{"formula": "single gas-phase pair of neutral Ar and Re atoms", "case": "classical trajectories on the repulsive branch of the lowest potential curve found, at the stated c.m. energy", "xc": "scalar-relativistic r2SCAN", "remark": "not checked against measurements", "momentum-transfer cross section at 100 eV [Å²]": 4.24, "momentum-transfer cross section at 300 eV [Å²]": 2.62, "momentum-transfer cross section at 1000 eV [Å²]": 1.42, "momentum-transfer cross section at 3000 eV [Å²]": 0.733}
{"formula": "an isolated pair of neutral In and Pb atoms", "case": "lowest electronic state found, classical scattering by the repulsive part of the potential, by centre-of-mass energy", "xc": "scalar-relativistic LDA", "remark": "not checked against measurements", "momentum-transfer cross section at 100 eV [Å²]": 5.82, "momentum-transfer cross section at 300 eV [Å²]": 3.88, "momentum-transfer cross section at 1000 eV [Å²]": 2.25, "momentum-transfer cross section at 3000 eV [Å²]": 1.26}
{"formula": "single gas-phase pair of neutral Ge and Hf atoms", "case": "classical trajectories on the repulsive branch of the lowest potential curve found, at the stated c.m. energy", "xc": "scalar-relativistic Hartree-Fock", "remark": "not checked against measurements", "momentum-transfer cross section at 100 eV [Å²]": 4.64, "momentum-transfer cross section at 300 eV [Å²]": 2.93, "momentum-transfer cross section at 1000 eV [Å²]": 1.65, "momentum-transfer cross section at 3000 eV [Å²]": 0.927}
{"formula": "an isolated pair of neutral K and Ca atoms", "case": "lowest electronic state found, classical scattering by the repulsive part of the potential, by centre-of-mass energy", "xc": "scalar-relativistic CCSD(T)", "remark": "not checked against measurements", "momentum-transfer cross section at 100 eV [Å²]": 3.81, "momentum-transfer cross section at 300 eV [Å²]": 2.06, "momentum-transfer cross section at 1000 eV [Å²]": 0.953, "momentum-transfer cross section at 3000 eV [Å²]": 0.417}
{"formula": "an isolated pair of neutral Co and Cd atoms", "case": "lowest electronic state found, classical scattering by the repulsive part of the potential, by centre-of-mass energy", "xc": "scalar-relativistic MP2", "remark": "not checked against measurements; less sure, as one determinant describes the pair poorly", "momentum-transfer cross section at 100 eV [Å²]": 4.31, "momentum-transfer cross section at 300 eV [Å²]": 2.65}
{"formula": "single gas-phase pair of neutral He and O atoms", "case": "classical trajectories on the repulsive branch of the lowest potential curve found, at the stated c.m. energy", "xc": "scalar-relativistic CCSD(T)", "remark": "not checked against measurements", "momentum-transfer cross section at 100 eV [Å²]": 0.546, "momentum-transfer cross section at 300 eV [Å²]": 0.258, "momentum-transfer cross section at 1000 eV [Å²]": 0.0832, "momentum-transfer cross section at 3000 eV [Å²]": 0.0214}
{"formula": "single gas-phase pair of neutral Se and Cs atoms", "case": "classical trajectories on the repulsive branch of the lowest potential curve found, at the stated c.m. energy", "xc": "scalar-relativistic LDA", "remark": "not checked against measurements", "momentum-transfer cross section at 100 eV [Å²]": 5.37, "momentum-transfer cross section at 300 eV [Å²]": 3.30, "momentum-transfer cross section at 1000 eV [Å²]": 1.79, "momentum-transfer cross section at 3000 eV [Å²]": 0.934}
{"formula": "single gas-phase pair of neutral H and Y atoms", "case": "classical trajectories on the repulsive branch of the lowest potential curve found, at the stated c.m. energy", "xc": "scalar-relativistic LDA", "remark": "not checked against measurements", "momentum-transfer cross section at 100 eV [Å²]": 1.11, "momentum-transfer cross section at 300 eV [Å²]": 0.490, "momentum-transfer cross section at 1000 eV [Å²]": 0.161, "momentum-transfer cross section at 3000 eV [Å²]": 0.0506}
{"formula": "single gas-phase pair of neutral F and Cs atoms", "case": "classical trajectories on the repulsive branch of the lowest potential curve found, at the stated c.m. energy", "xc": "scalar-relativistic PBE0", "remark": "not checked against measurements", "momentum-transfer cross section at 100 eV [Å²]": 3.28, "momentum-transfer cross section at 300 eV [Å²]": 2.04, "momentum-transfer cross section at 1000 eV [Å²]": 1.00, "momentum-transfer cross section at 3000 eV [Å²]": 0.463}
{"formula": "single gas-phase pair of neutral S and Cl atoms", "case": "classical trajectories on the repulsive branch of the lowest potential curve found, at the stated c.m. energy", "xc": "scalar-relativistic MP2", "remark": "not checked against measurements", "momentum-transfer cross section at 100 eV [Å²]": 3.26, "momentum-transfer cross section at 300 eV [Å²]": 1.84, "momentum-transfer cross section at 1000 eV [Å²]": 0.800, "momentum-transfer cross section at 3000 eV [Å²]": 0.342}
{"formula": "single gas-phase pair of neutral K and Pd atoms", "case": "classical trajectories on the repulsive branch of the lowest potential curve found, at the stated c.m. energy", "xc": "scalar-relativistic CCSD(T)", "remark": "not checked against measurements", "momentum-transfer cross section at 100 eV [Å²]": 3.91, "momentum-transfer cross section at 300 eV [Å²]": 2.43, "momentum-transfer cross section at 1000 eV [Å²]": 1.33, "momentum-transfer cross section at 3000 eV [Å²]": 0.657}
{"formula": "single gas-phase pair of neutral Ar and Zn atoms", "case": "classical trajectories on the repulsive branch of the lowest potential curve found, at the stated c.m. energy", "xc": "scalar-relativistic CCSD(T)", "remark": "not checked against measurements", "momentum-transfer cross section at 100 eV [Å²]": 3.38, "momentum-transfer cross section at 300 eV [Å²]": 1.93, "momentum-transfer cross section at 1000 eV [Å²]": 1.01, "momentum-transfer cross section at 3000 eV [Å²]": 0.488}
{"formula": "single gas-phase pair of neutral Mg and Ti atoms", "case": "classical trajectories on the repulsive branch of the lowest potential curve found, at the stated c.m. energy", "xc": "scalar-relativistic PBE0", "remark": "not checked against measurements", "momentum-transfer cross section at 100 eV [Å²]": 3.09, "momentum-transfer cross section at 300 eV [Å²]": 1.63, "momentum-transfer cross section at 1000 eV [Å²]": 0.725, "momentum-transfer cross section at 3000 eV [Å²]": 0.320}
{"formula": "single gas-phase pair of neutral Cl and Pt atoms", "case": "classical trajectories on the repulsive branch of the lowest potential curve found, at the stated c.m. energy", "xc": "scalar-relativistic Hartree-Fock", "remark": "not checked against measurements", "momentum-transfer cross section at 100 eV [Å²]": 4.13, "momentum-transfer cross section at 300 eV [Å²]": 2.62, "momentum-transfer cross section at 1000 eV [Å²]": 1.44, "momentum-transfer cross section at 3000 eV [Å²]": 0.737}
{"formula": "single gas-phase pair of neutral Rh and Ba atoms", "case": "classical trajectories on the repulsive branch of the lowest potential curve found, at the stated c.m. energy", "xc": "scalar-relativistic PBE0", "remark": "not checked against measurements", "momentum-transfer cross section at 100 eV [Å²]": 5.12, "momentum-transfer cross section at 300 eV [Å²]": 3.47, "momentum-transfer cross section at 1000 eV [Å²]": 2.00, "momentum-transfer cross section at 3000 eV [Å²]": 1.09}
{"formula": "single gas-phase pair of neutral K and Tc atoms", "case": "classical trajectories on the repulsive branch of the lowest potential curve found, at the stated c.m. energy", "xc": "scalar-relativistic PBE0", "remark": "not checked against measurements", "momentum-transfer cross section at 100 eV [Å²]": 3.95, "momentum-transfer cross section at 300 eV [Å²]": 2.42, "momentum-transfer cross section at 1000 eV [Å²]": 1.29, "momentum-transfer cross section at 3000 eV [Å²]": 0.630}
{"formula": "an isolated pair of neutral Mg and Fe atoms", "case": "lowest electronic state found, classical scattering by the repulsive part of the potential, by centre-of-mass energy", "xc": "scalar-relativistic PBE0", "remark": "not checked against measurements", "momentum-transfer cross section at 100 eV [Å²]": 2.86, "momentum-transfer cross section at 300 eV [Å²]": 1.63, "momentum-transfer cross section at 1000 eV [Å²]": 0.751, "momentum-transfer cross section at 3000 eV [Å²]": 0.345}
{"formula": "isolated neutral Os–Os diatomic system", "case": "classical trajectories on the repulsive branch of the lowest potential curve found, at the stated c.m. energy", "xc": "scalar-relativistic MP2", "remark": "not checked against measurements; far from CCSD(T), as second order isn't enough", "momentum-transfer cross section at 100 eV [Å²]": 5.13}
{"formula": "single gas-phase pair of neutral Zr and Cs atoms", "case": "classical trajectories on the repulsive branch of the lowest potential curve found, at the stated c.m. energy", "xc": "scalar-relativistic CCSD(T)", "remark": "not checked against measurements; less sure, as one determinant describes the pair poorly", "momentum-transfer cross section at 100 eV [Å²]": 5.99, "momentum-transfer cross section at 300 eV [Å²]": 3.67, "momentum-transfer cross section at 1000 eV [Å²]": 1.95, "momentum-transfer cross section at 3000 eV [Å²]": 1.04}
{"formula": "an isolated pair of neutral O and Cr atoms", "case": "lowest electronic state found, classical scattering by the repulsive part of the potential, by centre-of-mass energy", "xc": "scalar-relativistic PBE0", "remark": "not checked against measurements", "momentum-transfer cross section at 100 eV [Å²]": 1.95, "momentum-transfer cross section at 300 eV [Å²]": 1.17, "momentum-transfer cross section at 1000 eV [Å²]": 0.579, "momentum-transfer cross section at 3000 eV [Å²]": 0.242}
{"formula": "isolated neutral Be–Be diatomic system", "case": "classical trajectories on the repulsive branch of the lowest potential curve found, at the stated c.m. energy", "xc": "scalar-relativistic LDA", "remark": "not checked against measurements", "momentum-transfer cross section at 100 eV [Å²]": 0.800, "momentum-transfer cross section at 300 eV [Å²]": 0.323, "momentum-transfer cross section at 1000 eV [Å²]": 0.0933, "momentum-transfer cross section at 3000 eV [Å²]": 0.0228}
{"formula": "single gas-phase pair of neutral Si and Se atoms", "case": "classical trajectories on the repulsive branch of the lowest potential curve found, at the stated c.m. energy", "xc": "scalar-relativistic MP2", "remark": "not checked against measurements", "momentum-transfer cross section at 100 eV [Å²]": 3.43, "momentum-transfer cross section at 300 eV [Å²]": 1.96, "momentum-transfer cross section at 1000 eV [Å²]": 0.990, "momentum-transfer cross section at 3000 eV [Å²]": 0.458}
{"formula": "single gas-phase pair of neutral Rh and Hf atoms", "case": "classical trajectories on the repulsive branch of the lowest potential curve found, at the stated c.m. energy", "xc": "scalar-relativistic CCSD(T)", "remark": "not checked against measurements; less sure, as one determinant describes the pair poorly", "momentum-transfer cross section at 100 eV [Å²]": 4.65, "momentum-transfer cross section at 300 eV [Å²]": 3.17, "momentum-transfer cross section at 1000 eV [Å²]": 1.91, "momentum-transfer cross section at 3000 eV [Å²]": 1.08}
{"formula": "single gas-phase pair of neutral Ge and La atoms", "case": "classical trajectories on the repulsive branch of the lowest potential curve found, at the stated c.m. energy", "xc": "scalar-relativistic LDA", "remark": "not checked against measurements", "momentum-transfer cross section at 100 eV [Å²]": 4.97, "momentum-transfer cross section at 300 eV [Å²]": 3.08, "momentum-transfer cross section at 1000 eV [Å²]": 1.70, "momentum-transfer cross section at 3000 eV [Å²]": 0.898}
{"formula": "single gas-phase pair of neutral Ag and Hg atoms", "case": "classical trajectories on the repulsive branch of the lowest potential curve found, at the stated c.m. energy", "xc": "scalar-relativistic r2SCAN", "remark": "not checked against measurements", "momentum-transfer cross section at 100 eV [Å²]": 5.76, "momentum-transfer cross section at 300 eV [Å²]": 3.75, "momentum-transfer cross section at 1000 eV [Å²]": 2.15, "momentum-transfer cross section at 3000 eV [Å²]": 1.21}
{"formula": "single gas-phase pair of neutral He and Li atoms", "case": "classical trajectories on the repulsive branch of the lowest potential curve found, at the stated c.m. energy", "xc": "scalar-relativistic ωB97M-V", "remark": "not checked against measurements", "momentum-transfer cross section at 100 eV [Å²]": 0.462, "momentum-transfer cross section at 300 eV [Å²]": 0.137, "momentum-transfer cross section at 1000 eV [Å²]": 0.0290}
{"formula": "single gas-phase pair of neutral C and Br atoms", "case": "classical trajectories on the repulsive branch of the lowest potential curve found, at the stated c.m. energy", "xc": "scalar-relativistic CCSD(T)", "remark": "not checked against measurements", "momentum-transfer cross section at 100 eV [Å²]": 2.47, "momentum-transfer cross section at 300 eV [Å²]": 1.37, "momentum-transfer cross section at 1000 eV [Å²]": 0.613, "momentum-transfer cross section at 3000 eV [Å²]": 0.259}
{"formula": "single gas-phase pair of neutral Ru and Pb atoms", "case": "classical trajectories on the repulsive branch of the lowest potential curve found, at the stated c.m. energy", "xc": "scalar-relativistic Hartree-Fock", "remark": "not checked against measurements", "momentum-transfer cross section at 100 eV [Å²]": 5.86, "momentum-transfer cross section at 300 eV [Å²]": 3.74, "momentum-transfer cross section at 1000 eV [Å²]": 2.13, "momentum-transfer cross section at 3000 eV [Å²]": 1.20}
{"formula": "single gas-phase pair of neutral H and Cd atoms", "case": "classical trajectories on the repulsive branch of the lowest potential curve found, at the stated c.m. energy", "xc": "scalar-relativistic PBE0", "remark": "not checked against measurements", "momentum-transfer cross section at 100 eV [Å²]": 1.07, "momentum-transfer cross section at 300 eV [Å²]": 0.523, "momentum-transfer cross section at 1000 eV [Å²]": 0.192, "momentum-transfer cross section at 3000 eV [Å²]": 0.0614}
{"formula": "single gas-phase pair of neutral Ni and Te atoms", "case": "classical trajectories on the repulsive branch of the lowest potential curve found, at the stated c.m. energy", "xc": "scalar-relativistic MP2", "remark": "not checked against measurements; less sure, as one determinant describes the pair poorly; far from CCSD(T), as second order isn't enough", "momentum-transfer cross section at 100 eV [Å²]": 4.27}
{"formula": "an isolated pair of neutral Ti and Y atoms", "case": "lowest electronic state found, classical scattering by the repulsive part of the potential, by centre-of-mass energy", "xc": "scalar-relativistic PBE0", "remark": "not checked against measurements", "momentum-transfer cross section at 100 eV [Å²]": 4.00, "momentum-transfer cross section at 300 eV [Å²]": 2.47, "momentum-transfer cross section at 1000 eV [Å²]": 1.30, "momentum-transfer cross section at 3000 eV [Å²]": 0.636}
{"formula": "single gas-phase pair of neutral Tc and Rh atoms", "case": "classical trajectories on the repulsive branch of the lowest potential curve found, at the stated c.m. energy", "xc": "scalar-relativistic PBE0", "remark": "not checked against measurements", "momentum-transfer cross section at 100 eV [Å²]": 4.44, "momentum-transfer cross section at 300 eV [Å²]": 3.00, "momentum-transfer cross section at 1000 eV [Å²]": 1.78, "momentum-transfer cross section at 3000 eV [Å²]": 0.967}